crystal & space group & case & functional & result & lab value \\
\hline
α-quartz GeO2 & P3121 & (0001) surface, 7.7 Å film & r2SCAN meta-GGA & ionization energy 8.7 eV & - \\
trigonal Al5GaN6 & No. 157 & - & MACE-MPA-0 (machine-learned potential) & lowest zone-centre optic mode frequency (negative when imaginary) 191.1 1/cm & - \\
monoclinic ordered In0.25Ga0.75P & No. 8 & (010)-oriented surface, t_film = 3.9 Å & DFT (PBEsol) & CBM depth below vacuum 3.8 eV & - \\
trigonal Cd2ZnTe3 & No. 156 & (11-20)-oriented surface, t_film = 9.2 Å & rev-vdW-DF2 & calculated VBM–CBM gap 1.3 eV & - \\
rhombohedral ZnS & No. 160 & (11-20)-oriented surface, t_film = 9.6 Å & DFT (PBE) & CBM depth below vacuum 3.7 eV & ZnS (phase not stated): electron affinity 3.82 eV (300 K) \\
tetragonal CsAuCl3 & - & - & DFT (PBE) & lattice parameter along the a axis 7.623 Å; length of lattice vector c 11.29 Å & a = 7.49, c = 10.87 Å (tetragonal perovskite superlattice) \\
hexagonal NbWTe4 & No. 187 & neutral Nb self-interstitial, 24-atom simulation cell & rev-vdW-DF2 & maximum displacement of a host atom from its unrelaxed position 1.959 Å & - \\
monoclinic In2GaAlAs3N & No. 6 & - & DFT (PBE) & average distance from N to the nearest atom 1.894 Å; average distance from As to the nearest atom 2.465 Å & - \\